Computed values

Formula  Functional  Remark  Log10 of the desorption rate constant in s⁻¹ (200 °C)  Log10 of the desorption rate constant in s⁻¹ (300 °C)  Log10 of the desorption rate constant in s⁻¹ (400 °C)
AlH2Cl adsorbed on Al/Ru-terminated RuAl(110)  detailed balance with unit sticking on rev-vdW-DF2  this method missed its lab check on binding energies  -23.9  -16.9  -12.1